DFT results

With LAK + Landauer transport, we obtain for Ni at the Σ19 (116)[1-10] symmetric tilt grain boundary in bcc Mo (substituting for Mo, 1.63 solute atoms per nm²) (remark: the same calculation in r2SCAN missed its lab check on pure metals' clean boundaries; may not be converged) a specific resistance added to the clean boundary's of -0.099 fΩ m², a specific resistance of 0.798 fΩ m², a mean electron reflection probability of 48.7 % and a Landauer conductance per area of 0.6107 ×10¹⁵ S/m².
With PBEsol + Landauer transport, we obtain for the hcp Ru (112̄3)[11̄00] symmetrical tilt grain boundary containing C (interstitial solute, areal density 3.63 nm⁻²) (remark: the same calculation in r2SCAN missed its lab check on pure metals' clean boundaries; may not be converged) a specific resistance added to the clean boundary's of -0.040 fΩ m², a specific resistance of 0.607 fΩ m², a mean electron reflection probability of 51.3 % and a Landauer conductance per area of 0.8441 ×10¹⁵ S/m².
With LAK + Landauer transport, we obtain for substitutional W on the Al site at the Σ5(310)[001] symmetric tilt grain boundary of CsCl-type NiAl (solute concentration per unit boundary area: 1.29 nm⁻²) (remark: the same calculation in r2SCAN missed its lab check on pure metals' clean boundaries; may not be converged) a specific resistance added to the clean boundary's of 0.365 fΩ m², a specific resistance of 0.960 fΩ m², a mean electron reflection probability of 48.9 % and a Landauer conductance per area of 0.5098 ×10¹⁵ S/m².
With LDA + Landauer transport, we obtain for Mn at the Σ11 (113) symmetric tilt boundary about [11̄0] in fcc Cu (replacing Cu, 3.14 solute atoms per nm²) (remark: the same calculation in r2SCAN missed its lab check on pure metals' clean boundaries; what a magnetic solute adds depends strongly on the functional; may not be converged) a specific resistance added to the clean boundary's of 0.177 fΩ m², a specific resistance of 0.241 fΩ m², a mean electron reflection probability of 21.5 % and a Landauer conductance per area of 0.8927 ×10¹⁵ S/m².
Calculations on S at the Σ5 (210)[001] symmetric tilt grain boundary in fcc Rh (interstitial, 1.24 solute atoms per nm²) with LAK + Landauer transport (remark: the same calculation in r2SCAN missed its lab check on pure metals' clean boundaries; may not be converged) yield a specific resistance added to the clean boundary's of 0.042 fΩ m², a specific resistance of 0.344 fΩ m², a mean electron reflection probability of 44.9 % and a Landauer conductance per area of 1.306 ×10¹⁵ S/m².
Calculations on Σ3 (111)[11̄0] symmetric tilt grain boundary of CsCl-structured RuAl with substitutional Cu on Al sites (solute concentration per unit boundary area: 6.49 nm⁻²) with r²SCAN + Landauer transport (remark: this method missed its lab check on pure metals' clean boundaries; may not be converged) yield a specific resistance added to the clean boundary's of -0.45 fΩ m², a specific resistance of 1.05 fΩ m², a mean electron reflection probability of 59.3 % and a Landauer conductance per area of 0.5649 ×10¹⁵ S/m².
Calculations on the fcc Ir Σ9 (221)[11̄0] symmetrical tilt grain boundary containing Cl (replacing Ir, 4.51 solute atoms per nm²) with LAK + Landauer transport (remark: the same calculation in r2SCAN missed its lab check on pure metals' clean boundaries; the solute changed the boundary's structure; may not be converged) yield a specific resistance added to the clean boundary's of 0.154 fΩ m², a specific resistance of 0.829 fΩ m², a mean electron reflection probability of 61.5 % and a Landauer conductance per area of 0.7417 ×10¹⁵ S/m².
Calculations on the fcc Al Σ9 (221)[11̄0] symmetrical tilt grain boundary containing Cu (interstitial solute, areal density 1.04 nm⁻²) with r²SCAN + Landauer transport (remark: this method missed its lab check on pure metals' clean boundaries; may not be converged) yield a specific resistance added to the clean boundary's of 0.015 fΩ m², a specific resistance of 0.402 fΩ m², a mean electron reflection probability of 35.7 % and a Landauer conductance per area of 0.8882 ×10¹⁵ S/m².
Calculations on N at the asymmetric 82° grain boundary (-1 3 -2)/(-1 0 1) in C54 TiSi2 (lowest arrangement found, 4.97 solute atoms per nm², with a the shortest axis and c the longest) with PBEsol + Landauer transport (remark: the same calculation in r2SCAN missed its lab check on pure metals' clean boundaries; the solute changed the boundary's structure; a lower structure may exist) yield a specific resistance added to the clean boundary's of 0.23 fΩ m², a specific resistance of 2.24 fΩ m², a mean electron reflection probability (incident from the (-1 3 -2) grain) of 58.3 %, a mean electron reflection probability (incident from the (-1 0 1) grain) of 59.4 % and a Landauer conductance per area of 0.2621 ×10¹⁵ S/m².
With LAK + Landauer transport, we obtain for Al substituting for Sc at the asymmetric 35.4° grain boundary (1 -4 1)/(-11 -4 5) (Σ27) in L12 Al3Sc (lowest arrangement found, 0.94 antisite atoms per nm²) (remark: the same calculation in r2SCAN missed its lab check on pure metals' clean boundaries; includes any change in the boundary's own structure) a specific resistance added to the clean boundary's of -0.129 fΩ m².
With PBEsol + Landauer transport, we obtain for F at the asymmetric 61.9° grain boundary (1 -5 5)/(-7 -1 1) (Σ17) in fluorite CoSi2 (lowest-energy structure located, 3.96 solutes per nm²) (remark: the same calculation in r2SCAN missed its lab check on pure metals' clean boundaries; the solute changed the boundary's structure; a lower structure may exist; may not be converged) a specific resistance added to the clean boundary's of 0.36 fΩ m², a specific resistance of 3.21 fΩ m², a mean electron reflection probability (incident from the (1 -5 5) grain) of 72.2 %, a mean electron reflection probability (incident from the (-7 -1 1) grain) of 72.0 % and a Landauer conductance per area of 0.2243 ×10¹⁵ S/m².